Simulation summary

| Formula | Functional | Remark | 0 K thermochemical limit for the reaction [eV] |
|---|---|---|---|
| gas-phase dissociative ionization e⁻ + AlMe(tBu) → Al(tBu) + CH3⁺ + 2 e⁻ | ωB97M-V//ωB97X-D3(BJ) | not checked against measurements | 11.55 |
| gas-phase dissociative ionization e⁻ + BCl2(SMe) → BCl2⁺ + SMe + 2 e⁻ | r2SCAN-D4//ωB97X-D3(BJ) | not checked against measurements | 11.70 |